DFT results

Li₈SeS₃ in Pm3̄m, #221; DFT-r2SCAN; average volume per atom: 16.2 Å^3/atom
TiW₇ in Im3̄m, #229; EAM (force field); average volume per atom: 16.0 Å^3/atom